Calculated properties

Formula	Case	Method	Remark	Cl-Ga distance in the product between the atoms that were meant to bond [Å]
GaF3(01-12) at its fivefold site	ligand transfer F* + HCl → Cl* + HF, which hands Cl to a top Ga atom (originally bonded to 5 F), 2.01 nm² cell	r2SCAN+rVV10	the ligand ends on another atom	3.87
fluorinated (010)-oriented beta-phase Ga<sub>2</sub>O<sub>3</sub>, fluorine areal density 11.6×10¹⁴ cm⁻²	ligand transfer F* + GeCl4 → Cl* + GeFCl3, which hands Cl to a top Ga atom (originally bonded to 3 F and 2 O), 1.37 nm² cell	r2SCAN+rVV10	the ligand ends on another atom; the surface is metastable, as it has a lower form	3.57